First-principles data

## low-density amorphous InGaZnO$_{4}$ (5.24 g/cm³), O atom (neighbours Ga at 1.94 Å (which has 5 O), Zn at 1.95 Å (4 O), In at 2.21 Å (5 O), In at 2.33 Å (4 O); 4.62 Å from the defect) at an O vacancy holding two H (charge +1; as one H on metal and a hydroxyl; the missing O was bonded to 1 In, 1 Ga and 1 Zn; nearest metals Ga at 1.7 Å, Zn at 2.0 Å, Zn at 2.9 Å, In at 3.0 Å and In at 3.6 Å)
r²SCAN results
remark: not checked against measurements; a learned potential made the glass
isotropic hyperfine interaction constant of the ¹⁷O nucleus: -61.5 MHz
principal ¹⁷O hyperfine coupling constant of smallest magnitude: -53.0 MHz
¹⁷O hyperfine tensor eigenvalue of second-largest magnitude: -53.1 MHz
largest-magnitude ¹⁷O A-tensor principal component: -78.5 MHz